Calculated properties

[HSE06] C₁₀H₆CdN₁₂ (I4₁/amd): calculated Eg (monolayer) = 4.97 eV
[HSE06] CuI (P4/nmm): calculated Eg (monolayer) = 3.46 eV
[HSE06] GdScCl6 (C2): calculated Eg (monolayer) = 5.68 eV
[r2SCAN+U+rVV10] TiCl₃ (C2/m): calculated Eg (monolayer) = 1.79 eV, calculated lowest single-layer direct bandgap = 1.82 eV